Calculations on GaAlAsN (Cm, monoclinic) with DFT (PBEsol) yield a N–neighbour distance averaged over the 4 closest atoms of 1.969 Å and an As–neighbour distance averaged over the 4 closest atoms of 2.427 Å.